Simulation summary

crystal, space group, case, functional, remark, result
monoclinic HfO2, P21/c, "Co on Hf's site, charge -2, spin 3/2, about C1 symmetry, nucleus: Co with 6 O at 2.06 to 2.29 Å, part of the defect and with the most spin", DFT-HSE06, not checked against measurements, quadrupole coupling eQVzz/h of ⁵⁹Co 64.4 MHz; field-gradient asymmetry η 0.82
phenol adsorbed on bare Cu(111), -, "coverage 1.14 per nm², intact", vdW-DF2, the same calculation in r2SCAN+rVV10 missed its lab check, adsorption energy (negative if bound) -0.53 eV
gas-phase reaction Si(CH3)3(NHSi(CH3)3) + HOSiH2OSiH2OH → Si(CH3)3(OSiH2OSiH2OH) + Si(CH3)3(NH2), -, second reactant: a molecular model of a pair of neighbouring silanols; surface modeled: silica, ωB97X-D3(BJ), -, reaction entropy at 298 K and 1 bar 0.6 J/(mol K); zero-point contribution to the reaction enthalpy 1.3 kJ/mol
fluorosilicate glass (SiOF) with 7 atomic percent fluorine (model composition Si36F8O68), -, "reaction Si-O + NH3 → Si-NH2 + H-O of one molecule with one Si-O bond, attack on the Si of one SiO4 unit, at a 1.63 Å bond selected for a low-lying TS and product, leaving O shared by 2 Si at an angle of 123°", r2SCAN+rVV10, "barely checked against measurements; the glass is a bond-switching model; probably about 0.2 eV too low, to judge by coupled cluster on molecules", transition-state energy (relative to the free gas and the empty glass) 0.39 eV